Computed values

Task: estimate the GGA-PBEsol result for W grain-boundary diffusion in the Σ = 11 (113)[1-10] symmetric tilt GB of FCC Ir (remark: the same calculation in r2SCAN missed its lab check).
Answer: segregation energy from the energetically most favorable site in bulk iridium (negative if exothermic) -0.05 eV